Computed values

r2SCAN+rVV10 gives monoclinic ordered K₂PbSTe₀.₅Se₀.₅ (space group Pm) (remark: doubtful: it includes the strain energy of another functional's geometry) a mixing enthalpy with respect to P21/m K₂PbSSe and P21/m K₂PbSTe of 2.723 meV/atom.